* monoclinic ZrO2 [P21/c], Ag on Zr's site, charge -2, spin 1/2, about C1 symmetry, nucleus: O with 2 Zr at 1.99 to 2.08 Å and 1 Ag at 2.07 Å, 2.07 Å from the atom with the most spin: HSE ¹⁷O HFC principal value Aii (lowest in magnitude) -39.2 MHz, ¹⁷O A-tensor eigenvalue of intermediate magnitude -40.1 MHz, largest-magnitude principal value of the ¹⁷O hyperfine tensor -104 MHz, core spin-polarisation contribution to A_iso(¹⁷O) 17.7 MHz
* ordered Hf₀.₅Zr₀.₅O₂ [Pc, No. 7], La on the Hf site neighboring Al on the Hf site (La_{Hf}–Al_{Hf}), polar orthorhombic phase, Hf and Zr in alternate (001) planes, charge -1, spin 1/2, about C1 symmetry, nucleus: O with 1 Al at 1.88 Å, 1 Zr at 2.28 Å and 1 La at 2.60 Å, with the most spin: HSE (remark: this charge is never the stable one) ¹⁷O HFC principal value Aii (lowest in magnitude) 37.9 MHz, ¹⁷O A-tensor eigenvalue of intermediate magnitude 38.2 MHz, largest-magnitude principal value of the ¹⁷O hyperfine tensor -253 MHz, core spin-polarisation contribution to A_iso(¹⁷O) 83.4 MHz